- cubic tin monophosphide: r2SCAN heat of formation 0.0 eV per atom
- RuCd2Sb (space group P4_2/mnm), (001) facet: r2SCAN surface energy γ 1.0 J m-2
- Au (gold) (space group I-43d): r2SCAN calculated density 18.37 g/cm³, E_compound − E_competing phases 24 meV per atom, cohesive energy 3.40 eV per atom, total density of states (TDOS) at EF 0.35 per eV per atom [observed: Au (Fm-3m): density = 19.32 g/cm³ (cast), cohesive energy = 3.81 eV per atom (0 K)]
- Y2TeI2 (space group R-3m): r2SCAN photon-energy span of the optically clear window above the lowest-lying plasmon mode 0.87 eV, width of the photon-energy range with indefinite permittivity 1.03 eV, C* value in CIELAB colour space 54, color coordinate L* 74, a* (+ red, − green) -23, b* component in CIE L*a*b* color space 48
- TiBeC (space group P63/mmc): r2SCAN incompressibility 229 GPa
- Cu4Au5Al (space group P4/m): r2SCAN majority-minus-minority spin polarisation of the current 0.00 %, minimum plasma energy ħω_p over all directions 7.65 eV, maximum directional plasma frequency ωp,max 7.77 eV, ρ0λ 9.3 10⁻¹⁶ Ω m², best-axis ρλ product 9.1 10⁻¹⁶ Ω m², resistivity scaling figure of merit ρ0 × λ (worst axis) 9.5 10⁻¹⁶ Ω m²
- Ag4HfTiSe6 (space group P3): r2SCAN+rVV10 calculated density 6.77 g/cm³, cohesive energy 4.07 eV per atom
- Be2GeSiP4 (space group I-4): r2SCAN+rVV10 cell volume per atom 17 Å3/atom
- galena (PbS) (space group Fm-3m), temperature: 300, bands: hse06, carriers: holes, doping: 19: derived from HSE06 and from r2SCAN's bands fitted to HSE06's (with spin-orbit coupling) computed band gap including spin-orbit coupling 0.32 eV [observed: band gap = 0.42 eV (NaCl type)]
- AgAl3As2Se2 (space group P-4m2): HSE06 computed smallest direct band-gap energy Eg,dir 2.08 eV, computed band gap including spin-orbit coupling 2.01 eV
- Li2MgGa (space group F-43m): PBEsol calculated density 2.65 g/cm³, E_compound − E_competing phases 6 meV per atom, total density of states (TDOS) at EF 0.29 per eV per atom
- SrNiIn4 (space group Cmcm): r2SCAN net spin moment 0.0 μB/atom
- ZnHfN2 (space group P3m1), temperature: 300: HSE06 κL,c (300 K, BTE, HSE06) 8.25 W/mK
- BaLa4Si3O13 (space group P-6): DD-r2SCANH with spin-orbit coupling computed energy gap 7.6 eV
- GeAs2Te4 (space group R-3m): r2SCAN+D4 incompressibility 37 GPa
- ZnBe2Te3 (space group P6_3mc): r2SCAN heat of formation -0.5 eV per atom
- LiAlGe5 (space group C2): r2SCAN+rVV10 modulus of elasticity in shear 35 GPa, Young's modulus of elasticity 89 GPa
- Be2GeSiN4 (space group I-42m), temperature: 300, grain: 20: Boltzmann equation in r2SCAN average lattice thermal conductivity at 300 K from the Boltzmann transport equation with r2SCAN 101.68 W/mK, lowest principal lattice thermal conductivity at 300 K from the phonon Boltzmann equation with r2SCAN force constants 82.90 W/mK, lattice thermal conductivity anisotropy ratio κ_max/κ_min at 300 K (BTE, r2SCAN) 1.34, average phonon linewidth-to-frequency ratio at 300 K from the Boltzmann transport equation with r2SCAN 0.19 %, fractional contribution of intermode tunnelling to κph at T = 300 K from the phonon Boltzmann equation in r2SCAN 0.14 %, direction-averaged κL (r2SCAN, 300 K, 20 nm grains) 15.7 W/mK
- Li5Ag2CuMg4Ge4Te16 (space group P2): HSE06 computed energy gap 1.6 eV
- Mg13GeO12 (space group P63/mmc): r2SCAN, for the best-conducting or the mean polarisation photon energy at which the interband ε2 reaches 1 for the best-conducting or the mean polarization 1.79 eV, first plasmon energy Ep (best-conducting or mean polarisation) 1.69 eV
- TiNbVO6 (space group Cm): r2SCAN (remark: without LO-TO splitting) ω_max(Γ) 833 1/cm
- U2Cr2C3 (space group C2/m): r2SCAN lowest optical phonon frequency at Γ 104 1/cm, highest zone-centre vibrational wavenumber excluding the longitudinal-optical (LO) shift 743 1/cm
- La2HfO5 (space group Pnma), temperature: 300: HSE06 HSE06 BTE lattice thermal conductivity κL in the best-conducting direction at 300 K 7.85 W/mK, mean phonon thermal conductivity κph at 300 K for isotopically pure material (Boltzmann transport, HSE06) 5.11 W/mK, proportion of heat-carrying phonon scattering due to 4-phonon interactions at 300 K (Peierls-Boltzmann equation, HSE06 hybrid functional) 4.0 %, HSE06 BTE mean free path Λ50 at 50% thermal conductivity accumulation at 300 K 59.8 nm, lattice contribution to the a-axis thermal conductivity at 300 K (HSE06 + BTE) 3.68 W/mK, κ_lat along the b axis at 300 K from the phonon Boltzmann equation in HSE06 7.85 W/mK
- Ba2BiAlS5 (space group Pnma): r2SCAN incompressibility 33 GPa